Crystal  Symmetry  System  Functional  Strain energy [meV per atom]  Direction-averaged in-plane stress σ<sub>ip</sub> (positive for tension) [GPa]
GeSi<sub>2</sub>O<sub>6</sub>  C222, no. 21  -1.6% biaxial strain parallel to (001)  rigid-ion Morse (force field)  3.159  -2.138